Calculated properties

formula  space group  case  method  computed band gap Eg [eV]
In2Hf2N  R-3m  at 8 GPa  HSE12  0.00
RuGe2  Pnnm  on the lattice of PtGe2  PBEsol  0.00
TaMoAu  Cmmm  -  MN15-L  0.00
B2 ZnSc  -  -  HISS  0.00